compound; space group; case; method; result
Ta3Mn; Cmmm, #65; in the W3Mn lattice; PBEsol+DMFT; "largest persistent d-electron local moment in the paramagnet 0.536 μB; maximum instantaneous local moment of a d shell 2.050 μB; mass enhancement m*/m 1.224"
Ba2VO4; I4/mmm, #139; (100) biaxial strain, ε = +1%; PBEsol+DMFT; "largest persistent d-electron local moment in the paramagnet 0.967 μB; maximum instantaneous local moment of a d shell 1.558 μB"
Zr2Mo2C3; R-3m; -; PBEsol+DMFT; "largest persistent d-electron local moment in the paramagnet 0.081 μB; maximum instantaneous local moment of a d shell 1.755 μB; mass enhancement m*/m 1.062"
LaCoC2; Amm2; -; PBEsol+DMFT; "largest persistent d-electron local moment in the paramagnet 0.137 μB; maximum instantaneous local moment of a d shell 1.444 μB; mass enhancement m*/m 1.264"
CoCu2; P-3m1, #164; -; PBEsol+DMFT; "largest persistent d-electron local moment in the paramagnet 0.968 μB; maximum instantaneous local moment of a d shell 1.646 μB; mass enhancement m*/m 2.704"
C54 RuAl2; -; -; PBEsol+DMFT; "largest persistent d-electron local moment in the paramagnet 0.022 μB; maximum instantaneous local moment of a d shell 1.401 μB"
Nb5Ni; Cmmm, #65; -; PBEsol+DMFT; "largest persistent d-electron local moment in the paramagnet 0.143 μB; maximum instantaneous local moment of a d shell 1.752 μB; mass enhancement m*/m 1.172"
Y2Rh; R-3m, #166; in the La2Rh lattice; PBEsol+DMFT; "largest persistent d-electron local moment in the paramagnet 0.031 μB; maximum instantaneous local moment of a d shell 1.155 μB; mass enhancement m*/m 1.005"